Calculated properties

GaInO<sub>4</sub>Zn (space group P2/m, monoclinic), W<sub>In</sub>-Mg<sub>Zn</sub> pair, Ga and Zn ordered in rows, charge +3, on the In site with 6 O at 2.15 to 2.21 Å, atom: Mg with 5 O at 1.95 to 2.12 Å, part of the defect | HSE06 ΔSCF on r²SCAN geometries (remark: such values missed their lab check, which had only other elements; the frozen core may make Mg's shifts 10 to 20% too large) | Mg 2p core-level shift with respect to Mg_Zn in the 0 charge state 0.93 eV
Ru(0001) (clean surface), reaction Hf(NMe2)4 → C8H23HfN4* + H* (by C-H scission; Hf(NMe2)4 = tetrakis(dimethylamido)hafnium) at a full inhibitor layer of ethanethiol (bound by EtSH → C2H5S* + ½ H2; 6.3 per nm²), less one molecule per cell,, cell footprint 1.57 nm², gas pressure set to 10 Pa | transition-state theory on rev-vdW-DF2//r²SCAN+rVV10 (remark: not checked against measurements; a product has no bond to the surface, and might desorb; with estimated vibrations) | log k<sub>b</sub> (base 10, backward reaction, s⁻¹) at 250 °C 6.5
disordered RuO2 layer on Ru(0001), with 3.8 OH per nm² (a model of ruthenium's native oxide), reaction Ru(EtCp)2 → C14H17Ru* + H* (by C-H scission, on the surface's metal atoms; Ru(EtCp)2 = bis(ethylcyclopentadienyl)ruthenium) at a full inhibitor layer of (dimethylamino)trimethylsilane (bound by SiMe3(NMe2) + H* → SiC3H9* + C2H7N; 2.5 per nm²), less one molecule per cell,, 1.57 nm² cell | r²SCAN+rVV10 (remark: not checked against measurements; one patch of a glass that a learned potential made; other bonds change too) | ΔE<sub>r</sub> for forming the adsorbed products from the non-interacting reactants -0.50 eV
bilayer of α-In2Se3 (fourfold side up) on α-In2Se3 (fourfold side down) midway between AbBcA BaCcB and AbBcA CbAaC stacking, 2 GPa out-of-plane compression, bottom-to-top site notation, anions capitalized | rev-vdW-DF2 (remark: not checked against measurements; a layer's own planes slip at some shifts, so it may keep its form only by symmetry; sensitive to the choice of valence shells) | energy (enthalpy) relative to AbBcA BaCcB stacking 47.44 meV per unit cell | interlayer distance between facing atomic planes 2.763 Å
clean TiN(100), MoCl5 adsorbed on a full inhibitor layer of HCOOH (bound by HCOOH → CHO2* + ½ H2; 5.6 per nm²), less one molecule per cell,, supercell area of 1.78 nm² | transition-state theory on rev-vdW-DF2//r²SCAN+rVV10 (remark: not checked against measurements; with estimated vibrations) | k<sub>B</sub> T² d ln k<sub>des</sub>/dT for molecular desorption at 400 °C 2.01 eV | common logarithm of k<sub>des</sub> in s⁻¹ for the molecularly adsorbed species leaving intact at 250 °C -0.1 | common logarithm of k<sub>des</sub> in s⁻¹ for the molecularly adsorbed species leaving intact at 400 °C 4.3 | common logarithm of k<sub>des</sub> in s⁻¹ for the molecularly adsorbed species leaving intact at 550 °C 7.0
the reaction Ta(cyclo[CCHCHCHCH])* → Ta* + cyclo[CCHCHCHCH]* on N-terminated ε-TaN(10-11) | optB88-vdW//rev-vdW-DF2 (remark: this method puts whole depositions too far uphill) | reaction energy E<sub>rxn</sub>, non-interacting separate adsorbates 0.93 eV
amorphous Si3N4 with 4.3 NH2 and 4.3 NH per nm², (cyclopentadienyl)tris(dimethylamido)hafnium adsorbed on a full inhibitor layer of methanesulfonic acid (bound by MeSO3H + NH2* → CH3SO3* + NH3; 3.4 per nm²), less one molecule per cell,, 1.16 nm² cell | HSE06-D3(BJ)//r²SCAN+rVV10 (remark: not checked against measurements; one patch of a glass that a learned potential made; the slab has a lower form) | adsorption energy of the intact molecule, negative when bound -1.09 eV
gas-phase reaction SiH3(NEtMe) → SiH3(NHMe) + C2H4 | PBE0-D3(BJ) (remark: not checked against measurements) | one-step enthalpy of the transition state relative to the reactants at 298 K 281.5 kJ mol⁻¹ | entropy of activation at 298 K and 1 bar (one step) -5 J/(mol K)
isolated neutral Cl–Tc atom pair, lowest-energy electronic solution found, vs. two non-interacting atoms | scalar-relativistic LDA (remark: not checked against measurements) | interatomic potential at 0.6 Å 761.2 eV | interatomic potential at 0.7 Å 463.0 eV | interatomic potential at 0.8 Å 286.7 eV | interatomic potential at 0.9 Å 173.7 eV | interatomic potential at 1 Å 105.7 eV | interatomic potential at 1.1 Å 65.73 eV
Si-terminated Mo<sub>3</sub>Si(110) slab with one Ag atom substituted for Si in its uppermost atomic plane | r²SCAN+rVV10 on rescaled rev-vdW-DF2 geometries (remark: the same calculation in rev-vdW-DF2 missed its lab check on pure metals) | reaction energy ΔE for host + Ag(s) → Ag-substituted host + Si(s) 2.01 eV | seg. energy (ref. like site at depth 3.2 Å, negative favors this site) -0.73 eV
2nd intermediate in Si-O cleavage with H<sub>2</sub>F<sub>3</sub>⁻(aq) as the etching species and the Si(OH)<sub>3</sub>-OSiH<sub>3</sub> cluster standing in for SiO<sub>2</sub>, 3 further explicit waters, etchant at 1 mol/L, associative path; at this point: adduct | ωB97M-V/SMD//B3LYP-D4 | Wiberg index of the scissile Si–O bond to the leaving group 0.53 | partial charge on the central Si from IAO population analysis 1.91 e | IAO charge q(O) of the leaving atom -1.01 e | Si-F Wiberg bond order (new bond) 0.47
Zr (space group P6<sub>3</sub>/mmc, hexagonal), V<sub>Zr</sub> migration, self-diffusion | optB86b-vdW on r²SCAN geometries | intrinsic diffusion activation energy (equilibrium vacancies) 2.68 eV